DFT results

SnZnSSe, Zn-site In in a sheet, 1/9 substitution by HSE06 hybrid DFT (remark: doubtful: the k-mesh, or the interpolation on it, may be too coarse) -> calculated largest eigenvalue gap in the neighborhood of the Fermi level 1.363 eV, net spin magnetic moment per cell 1 μ_B, highest spin magnetic moment among all atomic sites 0.154 μ_B
ZrTeS4, neutral Te monovacancy in a sheet, 36 atoms/cell by HISS -> calculated largest eigenvalue gap in the neighborhood of the Fermi level 1.563 eV, calculated energy separation between the highest filled and lowest empty states 0.105 eV
Na2TlPO4 in I-42m, N substituting for O, 1 in 16 by r2SCAN meta-GGA -> calculated largest eigenvalue gap in the neighborhood of the Fermi level 2.340 eV, calculated energy separation between the highest filled and lowest empty states 0.850 eV
trigonal CsPdO6I in P312, neutral O monovacancy, 27 atoms/cell by HSE06 hybrid DFT -> calculated largest eigenvalue gap in the neighborhood of the Fermi level 1.521 eV, calculated energy separation between the highest filled and lowest empty states 1.521 eV
monoclinic MgZn5O6 in C2/m, neutral O monovacancy (next to 6 Zn), 36 atoms/cell by DFT (PBEsol) -> calculated largest eigenvalue gap in the neighborhood of the Fermi level 1.367 eV, calculated energy separation between the highest filled and lowest empty states 1.367 eV
TiS2 in I4/m, neutral S-on-Ti antisite, 36-atom cell by vdW-DF3-opt1 -> calculated largest eigenvalue gap in the neighborhood of the Fermi level 0.461 eV, calculated energy separation between the highest filled and lowest empty states 0.461 eV; vs measured: undoped TiS2 (1T, P-3m1): band gap 0.17 eV
trigonal Sn3Ge3Se5Te in P3m1 by HSE06 hybrid DFT -> calculated largest eigenvalue gap in the neighborhood of the Fermi level 0.278 eV, calculated energy separation between the highest filled and lowest empty states 0.278 eV
orthorhombic HfSnTe4 in Cmc21, Te-site Bi (site 4 of 4), 1/24 substitution by HSE06+D3(BJ) -> calculated largest eigenvalue gap in the neighborhood of the Fermi level 0.262 eV, calculated energy separation between the highest filled and lowest empty states 0.000 eV
monoclinic Zn7S6Se in Cm, neutral S monovacancy (site 5 of 6), 28 atoms/cell by r2SCAN+SOC -> calculated largest eigenvalue gap in the neighborhood of the Fermi level 2.432 eV, calculated energy separation between the highest filled and lowest empty states 2.432 eV
HgZn2STe2 in P3m1, neutral S-on-Te antisite (next to 3 Hg and 1 Zn), 24-atom cell by HSE06 hybrid DFT -> calculated largest eigenvalue gap in the neighborhood of the Fermi level 0.655 eV, calculated energy separation between the highest filled and lowest empty states 0.655 eV
CdI2-type SiS2 in P-3m1 by DFT-LDA -> calculated largest eigenvalue gap in the neighborhood of the Fermi level 1.189 eV, calculated energy separation between the highest filled and lowest empty states 1.189 eV
orthorhombic NaBiHf2O6 in Imm2, neutral O monovacancy (site 1 of 3), 30 atoms/cell by HSE06 hybrid DFT -> calculated largest eigenvalue gap in the neighborhood of the Fermi level 1.869 eV, calculated energy separation between the highest filled and lowest empty states 0.000 eV